Relaxed structures from a DFT study of Mn substituting for Si at the coincidence interface of tetragonal MoSi2(110) with Ti-terminated TiN(111)

They can include metastable forms and reference structures, such as a clean host or a free molecule. Learned potentials proposed many of the starting structures, and made any amorphous part.

A periodic cell (MnMo24N27Si47Ti36, net moment 4.4 μB), relaxed in r2SCAN with the first 30 atoms held:
135
Lattice="9.0347 0 0 4.4959 7.8367 0 1.122 0.6498 23.1592" pbc="T T T"
N 4.575 0.824 18.735
N 7.619 0.826 18.731
N 10.599 6.022 18.735
N 1.582 0.815 18.808
N 3.077 3.427 18.798
N 6.093 3.426 18.796
N 9.101 3.43 18.808
N 4.576 6.045 18.796
N 7.597 6.046 18.795
Ti 10.593 7.781 19.708
Ti 4.598 2.538 19.904
Ti 7.581 2.529 19.942
Ti 9.111 5.201 19.949
Ti 12.098 5.189 19.904
Ti 7.618 7.779 19.949
Ti 13.574 7.781 19.942
Ti 10.602 2.553 20.034
Ti 6.102 5.18 20.008
Si 3.794 1.314 22.154
Si 8.425 1.292 22.162
Si 6.063 2.586 22.18
Si 10.635 5.101 22.154
Si 12.868 6.437 22.18
Si 8.304 6.455 22.191
Mo 10.596 7.782 22.228
Mo 3.839 3.869 22.322
Mo 8.341 3.868 22.303
Mo 6.079 7.775 22.303
Si 10.629 2.568 22.502
Si 6.068 5.16 22.481
Mo 3.846 1.249 1.337
Si 8.349 3.868 1.348
Mo 10.605 5.178 1.338
Si 8.358 6.486 1.301
Si 6.083 7.781 1.349
Si 10.591 7.779 1.294
Mo 8.344 1.246 1.379
Si 1.606 2.576 1.417
Si 6.102 2.561 1.351
Si 3.815 3.855 1.409
Mo 6.107 5.183 1.377
Si 3.831 6.482 1.351
Si 2.732 0.603 3.619
Si 7.233 0.602 3.624
Si 4.959 1.894 3.617
Si 9.472 1.898 3.632
Mo 2.711 3.215 3.626
Mo 7.227 3.211 3.622
Si 4.984 4.532 3.641
Si 9.491 4.533 3.619
Si 7.213 5.822 3.635
Si 11.719 5.822 3.617
Mo 4.955 7.134 3.622
Mo 9.472 7.131 3.607
Mo 3.844 1.252 5.875
Mo 8.36 1.254 5.88
Si 6.109 2.575 5.894
Si 10.63 2.569 5.88
Si 3.838 3.867 5.891
Si 8.339 3.868 5.903
Mo 6.097 5.176 5.884
Mo 10.607 5.174 5.875
Si 8.353 6.483 5.88
Si 12.882 6.48 5.894
Si 6.079 7.771 5.903
Si 10.579 7.772 5.872
Si 7.246 0.608 8.106
Si 9.447 1.883 8.1
Mo 2.755 3.24 8.074
Mo 9.453 7.12 8.119
Si 2.712 0.625 8.191
Si 4.969 1.904 8.157
Mo 7.218 3.225 8.168
Si 4.968 4.522 8.213
Si 9.5 4.505 8.191
Si 7.21 5.82 8.202
Si 11.732 5.825 8.156
Mo 4.963 7.118 8.168
Mn 10.569 2.533 10.199
Si 10.61 7.79 10.186
Mo 3.897 1.219 10.379
Mo 8.284 1.209 10.361
Mo 6.084 5.168 10.438
Mo 10.605 5.237 10.379
Si 6.114 2.538 10.484
Si 3.717 3.798 10.506
Si 8.405 3.784 10.497
Si 8.364 6.489 10.47
Si 12.852 6.503 10.484
Si 6.038 7.87 10.497
Ti 4.605 2.585 12.727
Ti 10.625 2.567 12.723
Ti 9.068 5.175 12.715
Ti 12.14 5.172 12.727
Ti 7.574 7.755 12.715
Ti 10.586 7.777 12.669
Ti 7.586 2.573 12.763
Ti 13.614 7.765 12.763
Ti 6.09 5.173 12.962
N 3.091 1.682 13.871
N 6.094 1.692 13.872
N 9.109 1.689 13.875
N 4.573 4.294 13.942
N 7.608 4.295 13.939
N 10.604 4.308 13.871
N 6.084 6.927 13.938
N 9.084 6.907 13.866
N 12.108 6.908 13.872
Ti 4.595 0.818 15.041
Ti 10.603 6.043 15.041
Ti 1.579 0.814 15.098
Ti 7.601 0.816 15.056
Ti 3.084 3.432 15.089
Ti 6.087 3.405 15.132
Ti 9.1 3.43 15.098
Ti 4.556 6.05 15.132
Ti 7.612 6.055 15.131
N 4.571 2.557 16.337
N 7.617 2.559 16.34
N 10.611 2.558 16.34
N 9.106 5.157 16.337
N 12.1 5.156 16.337
N 7.577 7.796 16.338
N 10.592 7.781 16.298
N 13.618 7.798 16.34
N 6.09 5.173 16.374
Ti 6.1 1.704 17.539
Ti 9.075 6.901 17.54
Ti 12.121 6.908 17.539
Ti 3.088 1.688 17.581
Ti 9.102 1.684 17.592
Ti 4.591 4.304 17.619
Ti 7.59 4.3 17.632
Ti 10.609 4.303 17.581
Ti 6.079 6.908 17.632

A slab (MnMo24N27Si47Ti36, net moment 8.3 μB), relaxed in r2SCAN with the first 30 atoms held:
135
Lattice="9.0347 0 0 4.4959 7.8367 0 0 0 33.79" pbc="T T F"
N 1.582 0.814 12.535
N 4.575 0.823 12.461
N 7.62 0.825 12.458
N 3.077 3.426 12.525
N 6.094 3.425 12.522
N 9.102 3.429 12.535
N 4.577 6.044 12.522
N 7.598 6.045 12.522
N 10.599 6.021 12.461
Ti 10.594 7.78 13.434
Ti 4.599 2.537 13.63
Ti 3.063 5.188 13.63
Ti 7.581 2.528 13.669
Ti 6.103 5.179 13.734
Ti 9.111 5.2 13.676
Ti 4.539 7.78 13.669
Ti 7.618 7.778 13.676
Ti 1.567 2.552 13.761
Si 3.794 1.313 15.881
Si 8.425 1.291 15.889
Si 6.064 2.585 15.906
Si 10.635 5.1 15.881
Si 3.833 6.436 15.906
Si 8.305 6.454 15.917
Mo 3.84 3.868 16.049
Mo 8.342 3.867 16.03
Mo 6.08 7.774 16.03
Mo 10.596 7.781 15.954
Si 1.594 2.567 16.229
Si 6.069 5.159 16.208
Ti 1.579 2.559 6.502
Ti 4.592 2.563 6.504
Ti 7.603 2.562 6.504
Ti 3.082 5.17 6.504
Ti 6.09 5.171 6.505
Ti 9.098 5.17 6.504
Ti 4.58 7.781 6.504
Ti 7.586 7.781 6.504
Ti 10.6 7.784 6.505
N 3.084 1.689 7.61
N 6.099 1.69 7.607
N 9.113 1.689 7.611
N 4.586 4.3 7.613
N 7.597 4.3 7.613
N 10.608 4.297 7.61
N 6.084 6.913 7.613
N 9.094 6.911 7.608
N 12.109 6.911 7.607
Ti 1.583 0.816 8.828
Ti 4.592 0.818 8.804
Ti 7.609 0.818 8.805
Ti 3.081 3.429 8.823
Ti 6.093 3.43 8.821
Ti 9.104 3.43 8.828
Ti 4.581 6.041 8.821
Ti 7.59 6.04 8.822
Ti 10.603 6.038 8.804
N 10.598 7.782 10.045
N 1.576 2.557 10.075
N 4.58 2.564 10.066
N 7.611 2.565 10.068
N 3.078 5.159 10.066
N 6.091 5.172 10.086
N 9.097 5.159 10.066
N 4.586 7.787 10.068
N 7.576 7.786 10.066
Ti 3.087 1.688 11.317
Ti 6.101 1.704 11.27
Ti 9.103 1.684 11.323
Ti 4.595 4.305 11.336
Ti 10.609 4.3 11.317
Ti 9.075 6.9 11.271
Ti 12.123 6.906 11.271
Ti 7.588 4.3 11.351
Ti 6.08 6.904 11.351
Si 2.71 0.593 18.236
Si 7.218 0.592 18.185
Mo 4.967 1.897 18.222
Si 7.222 3.208 18.236
Si 9.472 4.517 18.235
Mo 11.727 5.826 18.222
Si 4.952 7.13 18.237
Si 9.479 7.134 18.189
Mo 9.466 1.894 18.266
Si 2.725 3.222 18.307
Si 4.937 4.503 18.298
Mo 7.229 5.83 18.263
Si 3.85 1.249 20.506
Si 8.356 1.249 20.523
Si 1.559 2.545 20.527
Si 6.08 2.541 20.505
Mo 3.83 3.861 20.515
Mo 8.346 3.862 20.505
Si 6.1 5.177 20.528
Si 10.611 5.181 20.506
Si 3.808 6.473 20.504
Si 8.338 6.474 20.52
Mo 6.077 7.779 20.505
Mo 10.595 7.78 20.495
Si 2.7 0.59 22.784
Si 7.214 0.589 22.772
Mo 4.959 1.9 22.765
Mo 9.479 1.901 22.763
Si 2.705 3.208 22.787
Si 7.226 3.212 22.77
Si 4.95 4.51 22.783
Si 9.467 4.511 22.771
Mo 7.214 5.821 22.763
Mo 11.728 5.819 22.758
Si 4.961 7.133 22.789
Si 9.474 7.132 22.777
Si 6.074 2.544 25.04
Mo 3.828 3.865 25.009
Mo 8.344 3.859 24.994
Si 10.612 5.174 25.038
Mo 6.062 7.771 25.004
Mo 10.598 7.776 25.007
Si 3.839 1.25 25.103
Si 8.364 1.259 25.053
Si 1.57 2.531 25.08
Si 6.101 5.172 25.054
Si 3.817 6.471 25.06
Si 8.319 6.482 25.078
Mo 4.989 1.916 27.22
Mo 9.456 1.932 27.222
Si 7.245 3.223 27.245
Mo 7.226 5.783 27.222
Mo 11.732 5.822 27.188
Si 7.212 0.562 27.265
Si 2.726 3.217 27.324
Si 4.921 4.519 27.266
Si 9.475 4.514 27.25
Si 9.488 7.143 27.323
Si 5.01 7.161 27.336
Mn 2.718 0.601 27.558

A slab (MnMo24N27Si47Ti36, net moment 9 μB), relaxed in r2SCAN with the first 30 atoms held:
135
Lattice="9.0347 0 0 4.4959 7.8367 0 0 0 33.79" pbc="T T F"
N 1.582 0.814 12.535
N 4.575 0.823 12.461
N 7.62 0.825 12.458
N 3.077 3.426 12.525
N 6.094 3.425 12.522
N 9.102 3.429 12.535
N 4.577 6.044 12.522
N 7.598 6.045 12.522
N 10.599 6.021 12.461
Ti 10.594 7.78 13.434
Ti 4.599 2.537 13.63
Ti 3.063 5.188 13.63
Ti 7.581 2.528 13.669
Ti 6.103 5.179 13.734
Ti 9.111 5.2 13.676
Ti 4.539 7.78 13.669
Ti 7.618 7.778 13.676
Ti 1.567 2.552 13.761
Si 3.794 1.313 15.881
Si 8.425 1.291 15.889
Si 6.064 2.585 15.906
Si 10.635 5.1 15.881
Si 3.833 6.436 15.906
Si 8.305 6.454 15.917
Mo 3.84 3.868 16.049
Mo 8.342 3.867 16.03
Mo 6.08 7.774 16.03
Mo 10.596 7.781 15.954
Si 1.594 2.567 16.229
Si 6.069 5.159 16.208
Ti 1.579 2.559 6.502
Ti 4.592 2.563 6.504
Ti 7.603 2.562 6.503
Ti 3.082 5.17 6.504
Ti 6.09 5.171 6.504
Ti 9.098 5.17 6.503
Ti 4.579 7.782 6.503
Ti 7.585 7.781 6.503
Ti 10.6 7.784 6.504
N 3.084 1.689 7.61
N 6.098 1.69 7.606
N 9.113 1.689 7.611
N 4.586 4.3 7.612
N 7.597 4.3 7.613
N 10.608 4.297 7.61
N 6.084 6.912 7.613
N 9.094 6.911 7.607
N 12.109 6.911 7.606
Ti 1.583 0.816 8.828
Ti 4.592 0.818 8.804
Ti 7.609 0.818 8.804
Ti 3.081 3.429 8.822
Ti 6.093 3.43 8.821
Ti 9.104 3.43 8.828
Ti 4.581 6.041 8.821
Ti 7.59 6.04 8.821
Ti 10.603 6.038 8.804
N 10.598 7.782 10.044
N 1.576 2.557 10.074
N 4.58 2.564 10.066
N 7.611 2.565 10.067
N 3.077 5.159 10.066
N 6.091 5.172 10.086
N 9.097 5.159 10.066
N 4.586 7.787 10.067
N 7.576 7.786 10.066
Ti 3.087 1.688 11.317
Ti 6.101 1.704 11.27
Ti 9.103 1.684 11.323
Ti 4.595 4.305 11.336
Ti 10.609 4.3 11.317
Ti 9.075 6.9 11.271
Ti 12.123 6.906 11.27
Ti 7.588 4.3 11.351
Ti 6.08 6.904 11.351
Si 2.711 0.594 18.237
Si 7.218 0.592 18.183
Mo 4.967 1.899 18.221
Si 7.223 3.21 18.238
Si 9.473 4.518 18.237
Mo 11.727 5.826 18.221
Si 4.952 7.131 18.238
Si 9.479 7.134 18.19
Mo 9.467 1.894 18.264
Si 2.726 3.223 18.307
Si 4.938 4.504 18.3
Mo 7.23 5.832 18.262
Si 3.851 1.25 20.51
Si 8.355 1.251 20.515
Si 1.562 2.549 20.526
Si 6.083 2.543 20.501
Mo 3.83 3.863 20.52
Mo 8.347 3.865 20.503
Si 6.102 5.179 20.529
Si 10.609 5.181 20.51
Si 3.807 6.474 20.501
Si 8.338 6.474 20.521
Mo 6.079 7.779 20.503
Mo 10.594 7.78 20.491
Mo 9.461 1.891 22.735
Si 2.69 0.611 22.799
Si 7.215 0.59 22.77
Mo 4.973 1.898 22.759
Si 2.71 3.214 22.811
Si 7.225 3.215 22.771
Si 4.955 4.514 22.782
Si 9.477 4.493 22.799
Mo 7.219 5.826 22.765
Mo 11.729 5.832 22.759
Si 4.957 7.13 22.771
Si 9.476 7.133 22.769
Si 8.406 1.281 25.048
Mo 3.878 3.89 25.029
Mo 8.303 3.884 25.02
Mo 6.074 7.732 25.02
Mo 10.606 7.787 25.022
Si 3.848 1.281 25.054
Si 6.083 2.547 25.058
Mn 1.595 2.569 25.08
Si 6.101 5.178 25.057
Si 10.634 5.163 25.054
Si 3.81 6.472 25.058
Si 8.333 6.471 25.059
Mo 4.974 1.897 27.224
Mo 7.224 5.828 27.226
Mo 11.729 5.833 27.224
Si 2.669 0.606 27.252
Si 7.19 0.576 27.281
Mo 9.454 1.887 27.257
Si 2.73 3.226 27.276
Si 7.239 3.239 27.292
Si 4.938 4.504 27.296
Si 9.463 4.477 27.252
Si 4.986 7.131 27.292
Si 9.491 7.142 27.29

A slab (MnMo24N27Si47Ti36, net moment 7.8 μB), relaxed in r2SCAN with the first 30 atoms held:
135
Lattice="9.0347 0 0 4.4959 7.8367 0 0 0 33.79" pbc="T T F"
N 1.582 0.814 12.535
N 4.575 0.823 12.461
N 7.62 0.825 12.458
N 3.077 3.426 12.525
N 6.094 3.425 12.522
N 9.102 3.429 12.535
N 4.577 6.044 12.522
N 7.598 6.045 12.522
N 10.599 6.021 12.461
Ti 10.594 7.78 13.434
Ti 4.599 2.537 13.63
Ti 3.063 5.188 13.63
Ti 7.581 2.528 13.669
Ti 6.103 5.179 13.734
Ti 9.111 5.2 13.676
Ti 4.539 7.78 13.669
Ti 7.618 7.778 13.676
Ti 1.567 2.552 13.761
Si 3.794 1.313 15.881
Si 8.425 1.291 15.889
Si 6.064 2.585 15.906
Si 10.635 5.1 15.881
Si 3.833 6.436 15.906
Si 8.305 6.454 15.917
Mo 3.84 3.868 16.049
Mo 8.342 3.867 16.03
Mo 6.08 7.774 16.03
Mo 10.596 7.781 15.954
Si 1.594 2.567 16.229
Si 6.069 5.159 16.208
Mn 1.586 0.815 4.377
Ti 1.579 2.538 6.527
Ti 4.574 2.553 6.481
Ti 7.619 2.554 6.481
Ti 3.087 5.167 6.499
Ti 6.089 5.192 6.481
Ti 9.093 5.166 6.497
Ti 4.599 7.792 6.531
Ti 7.568 7.793 6.531
Ti 10.6 7.789 6.499
N 3.089 1.692 7.626
N 6.099 1.697 7.59
N 9.107 1.693 7.626
N 4.592 4.297 7.597
N 7.591 4.297 7.598
N 10.608 4.308 7.603
N 6.084 6.906 7.629
N 9.104 6.905 7.601
N 12.1 6.906 7.6
Ti 4.597 0.817 8.805
Ti 7.604 0.817 8.804
Ti 3.082 3.433 8.823
Ti 6.093 3.43 8.805
Ti 9.104 3.434 8.828
Ti 4.578 6.038 8.821
Ti 7.594 6.037 8.821
Ti 10.603 6.038 8.8
Ti 1.583 0.817 8.856
N 10.598 7.783 10.046
N 1.576 2.561 10.079
N 4.582 2.566 10.061
N 7.609 2.567 10.063
N 3.078 5.159 10.067
N 6.091 5.17 10.081
N 9.097 5.159 10.067
N 4.584 7.785 10.072
N 7.579 7.784 10.07
Ti 3.087 1.689 11.317
Ti 6.101 1.706 11.266
Ti 9.103 1.685 11.324
Ti 4.596 4.305 11.331
Ti 7.587 4.3 11.347
Ti 10.609 4.299 11.315
Ti 9.074 6.901 11.269
Ti 12.123 6.907 11.268
Ti 6.08 6.903 11.352
Si 2.711 0.593 18.237
Si 7.219 0.592 18.186
Mo 4.968 1.898 18.221
Si 7.223 3.208 18.237
Si 9.473 4.517 18.236
Mo 11.727 5.825 18.221
Si 4.952 7.13 18.236
Si 9.48 7.134 18.189
Mo 9.466 1.893 18.265
Si 2.726 3.222 18.307
Si 4.938 4.503 18.299
Mo 7.23 5.831 18.262
Si 3.853 1.25 20.506
Si 8.357 1.25 20.523
Si 1.56 2.546 20.528
Si 6.083 2.542 20.506
Mo 3.832 3.86 20.515
Mo 8.347 3.861 20.504
Si 6.101 5.177 20.528
Si 10.61 5.18 20.504
Si 3.81 6.473 20.503
Si 8.339 6.473 20.521
Mo 6.079 7.78 20.502
Mo 10.596 7.782 20.494
Mo 11.727 5.817 22.748
Si 2.702 0.59 22.772
Si 7.218 0.59 22.769
Mo 4.96 1.9 22.77
Mo 9.478 1.908 22.76
Si 2.704 3.208 22.791
Si 7.228 3.212 22.78
Si 4.954 4.511 22.779
Si 9.465 4.508 22.775
Mo 7.221 5.815 22.76
Si 4.965 7.135 22.791
Si 9.474 7.13 22.78
Mo 3.831 3.868 25.002
Mo 8.346 3.859 25.013
Si 10.606 5.169 25.032
Si 3.819 6.47 25.026
Mo 6.053 7.764 24.968
Mo 10.603 7.775 25
Si 3.832 1.245 25.098
Si 8.373 1.26 25.063
Si 1.581 2.517 25.091
Si 6.067 2.539 25.064
Si 6.107 5.177 25.064
Si 8.313 6.497 25.089
Mo 4.954 1.894 27.222
Mo 9.484 1.927 27.233
Mo 7.237 5.808 27.233
Mo 11.75 5.831 27.156
Si 4.973 7.138 27.23
Si 7.216 0.561 27.263
Si 7.233 3.214 27.251
Si 2.718 3.265 27.299
Si 4.924 4.52 27.264
Si 9.502 4.528 27.265
Si 9.526 7.109 27.298

A slab (MnMo24N27Si47Ti36, net moment 0.9 μB), relaxed in r2SCAN with the first 30 atoms held:
135
Lattice="9.0347 0 0 4.4959 7.8367 0 0 0 33.79" pbc="T T F"
N 1.582 0.814 12.535
N 4.575 0.823 12.461
N 7.62 0.825 12.458
N 3.077 3.426 12.525
N 6.094 3.425 12.522
N 9.102 3.429 12.535
N 4.577 6.044 12.522
N 7.598 6.045 12.522
N 10.599 6.021 12.461
Ti 10.594 7.78 13.434
Ti 4.599 2.537 13.63
Ti 3.063 5.188 13.63
Ti 7.581 2.528 13.669
Ti 6.103 5.179 13.734
Ti 9.111 5.2 13.676
Ti 4.539 7.78 13.669
Ti 7.618 7.778 13.676
Ti 1.567 2.552 13.761
Si 3.794 1.313 15.881
Si 8.425 1.291 15.889
Si 6.064 2.585 15.906
Si 10.635 5.1 15.881
Si 3.833 6.436 15.906
Si 8.305 6.454 15.917
Mo 3.84 3.868 16.049
Mo 8.342 3.867 16.03
Mo 6.08 7.774 16.03
Mo 10.596 7.781 15.954
Si 1.594 2.567 16.229
Si 6.069 5.159 16.208
Mn 1.598 0.81 4.391
Ti 1.579 2.537 6.522
Ti 4.581 2.556 6.484
Ti 7.612 2.558 6.484
Ti 3.086 5.167 6.492
Ti 6.09 5.184 6.485
Ti 9.093 5.167 6.492
Ti 4.599 7.793 6.527
Ti 7.568 7.793 6.528
Ti 10.6 7.788 6.492
N 3.091 1.693 7.629
N 6.099 1.696 7.591
N 9.106 1.694 7.629
N 4.591 4.297 7.597
N 7.592 4.297 7.598
N 10.608 4.308 7.602
N 6.084 6.905 7.632
N 9.104 6.905 7.601
N 12.099 6.906 7.599
Ti 4.598 0.818 8.804
Ti 7.603 0.818 8.804
Ti 3.083 3.433 8.822
Ti 6.093 3.43 8.809
Ti 9.102 3.434 8.827
Ti 4.578 6.037 8.82
Ti 7.593 6.036 8.821
Ti 10.603 6.039 8.797
Ti 1.583 0.817 8.857
N 10.598 7.782 10.043
N 1.576 2.561 10.077
N 4.582 2.565 10.061
N 7.609 2.566 10.063
N 3.078 5.159 10.064
N 6.091 5.17 10.081
N 9.097 5.159 10.065
N 4.583 7.785 10.07
N 7.579 7.784 10.069
Ti 3.087 1.689 11.318
Ti 6.101 1.705 11.269
Ti 9.103 1.685 11.325
Ti 4.596 4.305 11.334
Ti 7.587 4.3 11.349
Ti 10.609 4.299 11.315
Ti 9.075 6.901 11.269
Ti 12.123 6.907 11.268
Ti 6.08 6.903 11.352
Si 2.711 0.593 18.237
Si 7.219 0.592 18.186
Mo 4.968 1.898 18.221
Si 7.223 3.208 18.238
Si 9.473 4.517 18.236
Mo 11.727 5.826 18.221
Si 4.952 7.13 18.236
Si 9.48 7.134 18.189
Mo 9.466 1.893 18.265
Si 2.726 3.222 18.307
Si 4.938 4.504 18.299
Mo 7.23 5.831 18.262
Si 3.853 1.25 20.506
Si 8.357 1.25 20.523
Si 1.561 2.546 20.529
Si 6.083 2.542 20.506
Mo 3.832 3.861 20.514
Mo 8.347 3.862 20.503
Si 6.102 5.178 20.528
Si 10.61 5.18 20.504
Si 3.81 6.474 20.503
Si 8.339 6.473 20.521
Mo 6.079 7.78 20.502
Mo 10.596 7.782 20.494
Mo 11.727 5.817 22.748
Si 2.702 0.591 22.772
Si 7.218 0.591 22.769
Mo 4.96 1.9 22.769
Mo 9.478 1.909 22.76
Si 2.704 3.208 22.791
Si 7.228 3.212 22.78
Si 4.954 4.511 22.779
Si 9.465 4.509 22.775
Mo 7.221 5.815 22.76
Si 4.966 7.135 22.791
Si 9.474 7.131 22.78
Mo 3.831 3.868 25.001
Mo 8.346 3.86 25.013
Si 10.606 5.169 25.031
Si 3.819 6.471 25.026
Mo 6.053 7.765 24.968
Mo 10.602 7.776 24.999
Si 3.833 1.245 25.098
Si 8.373 1.261 25.063
Si 1.581 2.517 25.091
Si 6.067 2.54 25.063
Si 6.107 5.178 25.064
Si 8.312 6.497 25.09
Mo 4.954 1.895 27.221
Mo 9.482 1.928 27.234
Si 7.232 3.214 27.25
Mo 7.237 5.806 27.234
Mo 11.75 5.831 27.156
Si 4.973 7.139 27.229
Si 7.216 0.562 27.263
Si 2.718 3.265 27.3
Si 4.923 4.521 27.264
Si 9.502 4.529 27.264
Si 9.526 7.11 27.299
